Computed values

Crystal  Space group  Case  Functional  Remark  Result  observed
YPd3Au4  Immm  -  PET-OMat-S (machine-learned potential)  -  energy of formation -0.49 eV/atom  -
trirutile MgTa2O6  -  Mn replacing Mg, 1/4 substitution  r²SCAN+rVV10  -  net spin moment of the cell 5 μB  -
CrB-type NdPt  -  -  PBEsol+U  -  net moment 1.58 μB/atom  -
Al5P4Sb  Cm  -  DFT (PBEsol)  -  lowest optical phonon at the zone centre (negative if imaginary) 66.49 cm⁻¹  -
Bi2Sb2Se3Te3  -  freestanding sheet  HISS  -  ionization energy 5.91 eV  -
SrCrF4  I4/mcm, No. 140  -  HSE06 hybrid DFT  -  lattice constant a 5.719 Å; lattice constant c 10.91 Å  a = 5.673, c = 10.92 Å (KBrF4 type)
Na4SiCN4  C2/m, No. 12  -  DFT (PBEsol)  doubtful  hole mass (harmonic mean over directions) 2.279 m_e  -
hcp Ni  P63/mmc  (10-11) surface, 7.5 Å film  vdW-DF2  -  net moment 0.68 μB/atom  -
Al6P5As  C222  -  DFT-LDA  doubtful: it includes the strain energy of another functional's geometry  energy of formation -0.61 eV/atom  -
Sc3RuPd2  P4/mmm, No. 123  -  DFT (PBEsol)  -  energy of formation -0.82 eV/atom  -
NbW3S6Se2  P3m1, No. 156  P replacing Se (site 2 of 2), 1/8 substitution  HSE06+D3(BJ)  -  density of states within about 0.4 eV of the Fermi level 0.226 states/eV per atom  -
Sr2TiNbB8  Immm, No. 71  -  DFT (PBEsol)  -  energy of formation -0.47 eV/atom  -
TiV2Ir (110)  Ama2, No. 40  9.8 Å thick film  r2SCAN meta-GGA  -  work function 4.06 eV  -
BaRh2Si2  P21/c  -  r²SCAN+SOC  -  density of states within about 0.4 eV of the Fermi level 0.310 states/eV per atom  -
MnCoPt2Ni2 (001)  P2/m, No. 10  6.3 Å thick film  HSE06 hybrid DFT  -  net moment 1.47 μB/atom  -
Ni4Au2Sn7  C2/m  (100) surface, 13.2 Å film  HSE06 hybrid DFT  doubtful: it includes the strain energy of another functional's geometry  surface energy 0.87 J/m2  -
NbIrCu4  F-43m, No. 216  Pd replacing Cu, 1/16 substitution  rMS-RPBEl  -  density of states within about 0.4 eV of the Fermi level 0.415 states/eV per atom  -
Cd2Hg2ZnSe4S  Cm  -  HSE06 hybrid DFT  -  mean distance from S to its 4 nearest neighbours 2.501 Å; mean distance from Se to its 4 nearest neighbours 2.635 Å  -
IrRuCo2Ni4Al8  Fmm2, No. 42  -  PET-OMat-S (machine-learned potential)  -  shear modulus (Hill average) 53.10 GPa; Young's modulus (Hill average) 144.5 GPa; highest zone-centre vibration of the computed cell 391.9 cm⁻¹; energy of mixing from RuCoNi2Al4 and IrCoNi2Al4 in the Pmm2 structure -3.347 meV/atom; Poisson's ratio (Hill average) 0.360; longitudinal speed of sound in a polycrystal 5.809 km/s  -
BH3S  Pmc21, No. 26  -  HSE06+D3  doubtful: two programs disagree under rVV10  lattice constant c 4.766 Å  -
Ba2LaAu (110)  P4mm, No. 99  11.1 Å thick film  HSEsol+SOC  -  density of states within about 0.2 eV of the Fermi level 1.008 states/eV per atom  -
Sc6FeSe2 (10-10)  P-62m, No. 189  6.3 Å thick film  vdW-DF3-opt2  -  work function 3.38 eV  -
Sr6AlGa3As8  P1, No. 1  -  PET-OMAD-S+D3(BJ) (machine-learned potential)  -  transverse speed of sound in a polycrystal 2.379 km/s; elastic Debye temperature 268.6 K  -
Ti2InN  -  (11-20) film, about 9 Å thick (on the ordered crystal's own axes), with Tl for the outermost In  DFT (PBEsol)  -  work function 3.67 eV  -
MnCo2Pd3Ni9  Cm, No. 8  -  GAM  -  net moment 0.93 μB/atom  -
TiV3  Fm-3m, No. 225  Hf replacing Ti, 1/8 substitution  HSE03  -  density of states within about 0.4 eV of the Fermi level 1.423 states/eV per atom  -
Sb2SSeTe  -  neutral vacancy on the S sublattice (site 1 of 2) in a sheet, calculated in a cell of 20 atoms  HSE06 hybrid DFT  -  calculated widest gap near the Fermi level 0.820 eV; calculated gap between filled and empty levels 0.254 eV  -
hexagonal U3O8  -  -  MACE-MPA-0 (machine-learned potential)  -  energy of formation -3.39 eV/atom  U3O8 (α, orthorhombic, Amm2): formation enthalpy = -3.365 eV/atom
Ti4C3O  Cmmm, No. 65  neutral vacancy on the O sublattice, 32-atom cell, chemical potentials of the pure elements  DFT (PBEsol)  -  defect formation energy 4.90 eV  -
PbZrO3  R-3c, No. 167  -  r2SCAN meta-GGA  -  median energy of the optical transitions 6.591 eV  -
SrCo2Ga2 (100)  P4/nmm, No. 129  4.2 Å thick film  PBEsol+DMFT  -  largest lasting moment of a d shell in the paramagnet 0.891 μB; largest instantaneous moment of a d shell 1.557 μB; mass enhancement of the quasiparticles 2.356  -
MgZrNb2O8  P2, No. 3  neutral vacancy on the Nb sublattice (site 2 of 2), 48-atom cell, chemical potentials of the pure elements  SevenNet-0 (machine-learned potential)  -  defect formation energy 16.17 eV  -